Calculated properties

When a Pb-on-Ga substitution in tetragonal Li2InGaSe4 (space group I-4, no. 82) (site fraction 1/5) is calculated with LC-ωPBE, the theoretical ε(lowest unoccupied) − ε(highest occupied) is 4.952 eV, the net μ_spin per cell is 1 Bohr magnetons and the max. atomic spin moment m_s is 0.159 Bohr magnetons. We ran HSE06 on a neutral Ti-site vacancy in monoclinic AgCrTiS4 (space group P2/m, no. 10) (cell size N_atoms = 28) and found that its theoretical ε(lowest unoccupied) − ε(highest occupied) is 0.000 eV, its net μ_spin per cell is 10 Bohr magnetons and its max. atomic spin moment m_s is 3.001 Bohr magnetons. We ran HSE06 on a neutral Sr interstitial in trigonal NaSrCuF6 (space group P312, no. 149) (cell size N_atoms = 27) and found that its theoretical ε(lowest unoccupied) − ε(highest occupied) is 2.820 eV, its net μ_spin per cell is 4 Bohr magnetons and its max. atomic spin moment m_s is 1.221 Bohr magnetons. When an Au-on-Zn substitution (site 2 of 2) in hexagonal CdZn2S3 (space group P63mc, no. 186) (site fraction 1/16) is calculated with HSE06, the theoretical ε(lowest unoccupied) − ε(highest occupied) is 0.000 eV. When a neutral N-site vacancy (site 1 of 3) in tetragonal Ga2AlN3 (space group P-4m2, no. 115) (cell size N_atoms = 48) is calculated with r²SCAN0, the theoretical ε(lowest unoccupied) − ε(highest occupied) is 0.000 eV and the max. atomic spin moment m_s is 0.049 Bohr magnetons. When a Se-on-Sn substitution in rhombohedral SnSb2Te4 (space group R-3m, no. 166) (site fraction 1/4) is calculated with HSE06, the theoretical ε(lowest unoccupied) − ε(highest occupied) is 0.000 eV. When a neutral Si-site vacancy (site 4 of 6) in rhombohedral SnGe9Si6 (space group R3m, no. 160) (cell size N_atoms = 48) is calculated with PBEsol (remark: doubtful: a label or description may not fit the structure that was computed), the theoretical ε(lowest unoccupied) − ε(highest occupied) is 0.000 eV. We ran N12 on a Si-on-Ga substitution (next to 4 N) in hexagonal Ga3N2As (space group P63mc, no. 186) (site fraction 1/24) and found that its theoretical ε(lowest unoccupied) − ε(highest occupied) is 0.000 eV. When monoclinic Ba3In2As4 (space group C2/m, no. 12) is calculated with PBEsol, the theoretical ε(lowest unoccupied) − ε(highest occupied) is 0.000 eV. We ran GW (G0W0@r²SCAN) on a Te-on-Zn substitution in ZnO (site fraction 1/18) and found that its theoretical ε(lowest unoccupied) − ε(highest occupied) is 1.457 eV. When a Zr-on-Fe substitution in rhombohedral BiFeO3 (site fraction 1/8) is calculated with r²SCAN0, the theoretical ε(lowest unoccupied) − ε(highest occupied) is 1.833 eV, the net μ_spin per cell is 4 Bohr magnetons and the max. atomic spin moment m_s is 4.174 Bohr magnetons. We ran r²SCAN+rVV10 on a Se-on-As substitution (site 5 of 5) in orthorhombic In8PAs7 (space group Pmm2, no. 25) (site fraction 1/14) and found that its theoretical ε(lowest unoccupied) − ε(highest occupied) is 0.000 eV.